First-principles data

Within r2SCAN meta-GGA, AlPd deposited on Al2O3 (remark: a learned potential made the glass; this method failed a lab check: effective work function on HfO₂) is found to have an eWF of 4.13 eV.

Within r2SCAN+rVV10, Rb2S(111) [Fm-3m]/Si(100) [Fd-3m], coincidence cell 3 is found to have a work of separation W_sep of 0.684 J m⁻², a shortest interatomic distance across the interface of 2.30 Å and an interface dipole potential of -3.81 eV.

Within r2SCAN+rVV10 with HSE06 band edges, a GaS/ZrNI heterobilayer (remark: this method failed a lab check: barrier for holes) is found to have a barrier height for holes going from ZrNI to GaS of 1.45 eV.

Within r2SCAN+rVV10 with HSE06 band edges, Al(111) [Fm-3m] on a ZnS(0001)A [P63mc] substrate (remark: this method failed a lab check: a barrier's change between two metals on one substrate) is found to have an n-SBH of 1.51 eV and a p-SBH of 1.93 eV. As measured, Al on ZnS has a Schottky barrier for electrons of 0.8 eV (300 K, vacuum cleaved, photoresponse).

D03 triiron aluminide was studied in r2SCAN meta-GGA, where its cell volume per atom equals 12.1 A^3/atom.

Within r2SCAN+rVV10, W(110) on a HfC(110) substrate is found to have a work of separation W_sep of 4.99 J m⁻², a work of adhesion (limited to the metal's work of cohesion) of 4.99 J m⁻², a contact angle of 73.9 degrees and an interfacial spacing d of 1.75 Å.

Within r2SCAN+rVV10, Hf5Al3N(10-10) [P63/mcm]/BeTe(110) [F-43m] (remark: this method failed a lab check: work of separation) is found to have a work of separation W_sep of 1.18 J m⁻².

Within r2SCAN+rVV10, ZrRu(110) [Pm-3m]/BN(0001) [P63/mmc] is found to have a shortest interatomic distance across the interface of 2.30 Å and an interface dipole potential of 1.28 eV.

Within r2SCAN+rVV10 with HSE06 band edges, Tl(0001) [P63/mmc] on an InS(101) [Pnnm] substrate (remark: this method failed a lab check: a barrier's change between two metals on one substrate) is found to have an n-SBH of 0.639 eV and a p-SBH of 1.25 eV.

a Cd0.3125Mg0.6875S0.8125Se0.1875/In0.25Ga0.75P heterostructure, coherently strained to (110)-oriented GaAs was studied in HSE06 with spin–orbit coupling (remark: this method failed a lab check: barrier for electrons), where its barrier height for electrons going from Cd0.3125Mg0.6875S0.8125Se0.1875 to In0.25Ga0.75P equals 0.0629 eV.

Within r2SCAN+rVV10, orthorhombic Y2Zn5Si [Cmcm, no. 63] is found to have a work of adhesion Wad on MgO(001) (r2SCAN+rVV10) of 0.77 J m⁻² and a wetting ratio with the (001) surface of MgO calculated using r2SCAN with rVV10 nonlocal correlation of 0.24.

Mg on top of CdTe(110) was studied in r2SCAN with HSE06 band edges (remark: this method failed a lab check: a barrier's change between two contacts on one III–V crystal; this method failed a lab check: a barrier's change between two nitrides or other such compounds on Si or Ge), where its n-SBH equals -0.136 eV and its p-SBH equals 1.38 eV. Experiment gives Mg on CdTe a Schottky barrier for electrons of 0.4 eV (low-resistivity n-type).